Computed values

Within r2SCAN+rVV10, KLiTe in P4/nmm is found to have a calculated band gap of 3.1 eV. strontium hafnate in R-3, rhombohedral was studied in r2SCAN, where its calculated band gap equals 5.2 eV. In experiments on SrHfO3 (cubic perovskite, Pm-3m), the band gap is 6.1 eV. Within HSE06+D3, Cl1 O3 Pb2 Sb1 in R3, rhombohedral is found to have a calculated band gap of 3.1 eV. Within HSE06, Bi3 Br1 S4 in C2/m, monoclinic is found to have a calculated band gap of 1.2 eV. Within HSE06, Hf2NbO6Br in Cmcm is found to have a calculated band gap of 1.8 eV. Within HSE06, Cs2 O7 Sr1 Ta2 in I4/mmm, tetragonal is found to have a calculated band gap of 3.6 eV. Within r2SCAN, Be2 N3 V1 in Cmc2_1, orthorhombic is found to have a calculated band gap of 2.0 eV. chalcostibite copper antimony disulfide was studied in HSEsol, where its calculated band gap equals 1.6 eV. Experiment gives CuSbS2 (Pnma) a band gap of 1.5 eV. Ba1 K1 P5 in Imm2, orthorhombic was studied in HSE06, where its calculated band gap equals 0.0 eV. Hf2 Hg1 O6 Sr1 in R32, rhombohedral was studied in DD-r2SCANH with spin-orbit coupling, where its calculated band gap equals 3.8 eV. Within HSE06, NaLi5(CO3)3 in C2 is found to have a calculated band gap of 6.4 eV. Y3BiSe2S4 in P21/m was studied in HSE06, where its calculated band gap equals 2.5 eV.